Computed values

Formula, Symmetry, Case, Functional, Remark, Fermi velocity averaged over the Fermi surface [×10⁵ m/s]
V3GeN, Cmcm, "r2SCAN structure, axes a < c < b", HSE06 hybrid DFT, "a lower, magnetic state may exist", 3.98